First-principles data

crystal, symmetry, system, method, remark, result
WP2, C2/m, "(110) surface, 11.6 Å film", PBEsol, -, mean nearest-neighbor separation 2.369 Å; vertical distance between the film's topmost and bottommost nuclei 10.70 Å; shortest interatomic distance 2.183 Å
zirconium nitride (ZrN), P63/mmc, "(10-10)-oriented surface, 5.5 Å film", LDA, -, mean nearest-neighbor separation 2.169 Å; vertical distance between the film's topmost and bottommost nuclei 4.022 Å; shortest interatomic distance 2.150 Å
MnVC2, P-6m2, "(11-20) surface, 8.0 Å film", PBEsol, doubtful, mean nearest-neighbor separation 1.939 Å; vertical distance between the film's topmost and bottommost nuclei 6.677 Å; shortest interatomic distance 1.837 Å
AlGaMnSe4, R3m, "two-dimensional (2D) nanosheet, 2 layers", PBE+D3(BJ), -, mean nearest-neighbor separation 2.438 Å; vertical height h between the lowest and highest atoms 22.59 Å; mean spacing of neighbouring layers 12.80 Å
ordered Mg0.5Zn0.5O, R-3m, "(11-20)-oriented surface, 9.1 Å film", PBE, -, mean nearest-neighbor separation 2.052 Å; vertical distance between the film's topmost and bottommost nuclei 7.524 Å; shortest interatomic distance 2.000 Å
Ge6NbTa2, C222, "(001)-oriented surface, 6.8 Å film", PBE, -, mean nearest-neighbor separation 2.658 Å; vertical distance between the film's topmost and bottommost nuclei 4.898 Å; shortest interatomic distance 2.588 Å
ZrTiSi2, P21/m, "(010) surface, 5.5 Å film", LDA, -, mean nearest-neighbor separation 2.469 Å; vertical distance between the film's topmost and bottommost nuclei 3.861 Å; shortest interatomic distance 2.357 Å
C2SiTa, R3m, "(11-20)-oriented surface, 9.6 Å film", PBEsol, -, mean nearest-neighbor separation 1.909 Å; vertical distance between the film's topmost and bottommost nuclei 8.183 Å; shortest interatomic distance 1.809 Å
InTe, Fm-3m, "(001) surface, 18.9 Å film", PBE, -, mean nearest-neighbor separation 3.098 Å; vertical distance between the film's topmost and bottommost nuclei 16.60 Å; shortest interatomic distance 3.037 Å
Bi2SeTe2, R-3m, "two-dimensional (2D) nanosheet, 1 layer", PBE+D3(BJ), -, mean nearest-neighbor separation 3.051 Å; vertical height h between the lowest and highest atoms 7.275 Å; a 4.271 Å
NbO5V, Cm, "(010)-oriented surface, 9.2 Å film", PBEsol, -, mean nearest-neighbor separation 1.739 Å; vertical distance between the film's topmost and bottommost nuclei 8.453 Å; shortest interatomic distance 1.589 Å
monoclinic silver carbonate, -, "(001)-oriented surface, 14.8 Å film", r²SCAN, -, mean nearest-neighbor separation 1.578 Å; vertical distance between the film's topmost and bottommost nuclei 13.79 Å; shortest interatomic distance 1.277 Å
lead selenide (PbSe), Cmcm, "two-dimensional (2D) nanosheet, 1 layer", rev-vdW-DF2, -, mean nearest-neighbor separation 2.822 Å; vertical height h between the lowest and highest atoms 2.849 Å; a 4.377 Å
Bi2Sb4Te9, C2/m, "two-dimensional (2D) nanosheet, 1 layer", PBE+D3(BJ), -, mean nearest-neighbor separation 3.029 Å; vertical height h between the lowest and highest atoms 7.585 Å; a 4.270 Å; b-axis length 22.25 Å
SnTi3, Pm-3m, "(111)-oriented surface, 4.8 Å film", PBE, -, mean nearest-neighbor separation 2.759 Å; vertical distance between the film's topmost and bottommost nuclei 3.029 Å; shortest interatomic distance 2.682 Å
ordered Mg0.6Zn0.4O, C2/m, "(100)-oriented surface, 8.6 Å film", LDA, -, mean nearest-neighbor separation 1.963 Å; vertical distance between the film's topmost and bottommost nuclei 7.626 Å; shortest interatomic distance 1.852 Å
ordered GeS0.2Te0.8, Cm, "(010)-oriented surface, 8.3 Å film", PBE, -, mean nearest-neighbor separation 2.687 Å; vertical distance between the film's topmost and bottommost nuclei 6.604 Å; shortest interatomic distance 2.383 Å
hafnium germanate (HfGeO4), I-4m2, "(100)-oriented surface, 5.8 Å film", PBE, -, mean nearest-neighbor separation 1.873 Å; vertical distance between the film's topmost and bottommost nuclei 4.665 Å; shortest interatomic distance 1.754 Å
ilmenite magnesium titanate, -, "(0001)-oriented surface, 9.2 Å film", r²SCAN, -, mean nearest-neighbor separation 1.886 Å; vertical distance between the film's topmost and bottommost nuclei 7.389 Å; shortest interatomic distance 1.836 Å
ordered Mg0.75Zn0.25O, C2/m, "(010)-oriented surface, 6.0 Å film", PBE, -, mean nearest-neighbor separation 2.005 Å; vertical distance between the film's topmost and bottommost nuclei 4.575 Å; shortest interatomic distance 1.984 Å
Nb2VN3, Pmn21, "(100) surface, 4.4 Å film", PBE, -, mean nearest-neighbor separation 2.046 Å; vertical distance between the film's topmost and bottommost nuclei 2.821 Å; shortest interatomic distance 1.963 Å
Ge2O6Ti, C2, "(001)-oriented surface, 5.9 Å film", PBE, -, mean nearest-neighbor separation 1.715 Å; vertical distance between the film's topmost and bottommost nuclei 4.656 Å; shortest interatomic distance 1.646 Å
Fe3Ge, Pm-3m, "(111)-oriented surface, 8.4 Å film", PBE, -, mean nearest-neighbor separation 2.520 Å; vertical distance between the film's topmost and bottommost nuclei 6.757 Å; shortest interatomic distance 2.503 Å
WC-type tantalum arsenide, -, "(11-20)-oriented surface, 10.1 Å film", PBEsol, -, mean nearest-neighbor separation 2.580 Å; vertical distance between the film's topmost and bottommost nuclei 9.071 Å; shortest interatomic distance 2.552 Å
L11 CuNi, R-3m, "(10-10)-oriented surface, 5.6 Å film", LDA, -, mean nearest-neighbor separation 2.382 Å; vertical distance between the film's topmost and bottommost nuclei 4.730 Å; shortest interatomic distance 2.325 Å
AsGa2InSb2, P3m1, "(11-20)-oriented surface, 4.4 Å film", PBE, -, mean nearest-neighbor separation 2.585 Å; vertical distance between the film's topmost and bottommost nuclei 3.171 Å; shortest interatomic distance 2.446 Å
Nowotny–Juza AsCdLi, -, "(110)-oriented surface, 8.9 Å film", PBE, -, mean nearest-neighbor separation 2.691 Å; vertical distance between the film's topmost and bottommost nuclei 7.029 Å; shortest interatomic distance 2.668 Å
ordered Hf0.5Ti0.5Si, -, "(100) surface slab, about 7 Å thick (on the ordered crystal's own axes), with Nb for the outermost Ti", PBE, -, mean nearest-neighbor separation 2.501 Å; vertical height h between the lowest and highest atoms 5.825 Å; distance from a substituted site to the nearest host atom in the film 2.497 Å
L12 Co3Ti, -, "(111)-oriented surface, 6.1 Å film", PBEsol, -, mean nearest-neighbor separation 2.475 Å; vertical distance between the film's topmost and bottommost nuclei 4.057 Å; shortest interatomic distance 2.470 Å
TaWMo, Fmm2, "(010) surface, 6.9 Å film", PBE, -, mean nearest-neighbor separation 2.736 Å; vertical distance between the film's topmost and bottommost nuclei 4.688 Å; shortest interatomic distance 2.707 Å
Ti3CN2, Immm, "(010) surface, 4.2 Å film", PBEsol, -, mean nearest-neighbor separation 2.048 Å; vertical distance between the film's topmost and bottommost nuclei 2.251 Å; shortest interatomic distance 2.037 Å
alpha-germanium telluride, R3m, "(11-20)-oriented surface, 8.3 Å film", PBEsol, -, mean nearest-neighbor separation 2.773 Å; vertical distance between the film's topmost and bottommost nuclei 6.467 Å; shortest interatomic distance 2.772 Å